DFT results

- monoclinic NaAg2PdCl8 in No. 10: DFT-r2SCAN formation enthalpy -0.80 eV per atom
- cubic Sr6Sn2ON in No. 225: r²SCAN+rVV10 ε′(633 nm) 8.6, ε2 at 633 nm 2.1
- Sc4RhPt5 in C2/m: DFT-r2SCAN mean atoms-in-molecules (AIM) basin volume for Sc 9.6 Å3, mean atoms-in-molecules (AIM) basin volume for Rh 19.2 Å3, mean atoms-in-molecules (AIM) basin volume for Pt 21.8 Å3
- monoclinic Cu3GeSe3S in No. 8: DFT-r2SCAN bare conduction-electron plasma energy Ep 2.95 eV, lowest bare plasma energy over all polarisations 2.88 eV, energy of the lowest-lying plasmon 18.19 eV, αs (opaque sample) 68 %, visible light transmission (VLT) through a 10 nm film 62 %, energy width ΔE of the hyperbolic window 0.00 eV
- monoclinic CuAg8In2 in No. 12: DFT-r2SCAN mean atoms-in-molecules (AIM) basin volume for Cu 13.8 Å3, mean atoms-in-molecules (AIM) basin volume for Ag 17.9 Å3, mean atoms-in-molecules (AIM) basin volume for In 18.8 Å3
- orthorhombic Ba2Sb2O7 in No. 74: DFT-r2SCAN band gap pressure coefficient 47.7 meV/GPa, computed band gap volume deformation potential -6.65 eV, computed dE_g^dir/d ln V -7.62 eV, hydrostatic bulk modulus 139 GPa
- monoclinic Na3La2PuSe6 in No. 12: r²SCAN+rVV10 magnetic moment 0.42 μB/atom
- gamma-CaCl2·4H2O: r²SCAN+rVV10 ΔE(VB1–VB2) 0.00 eV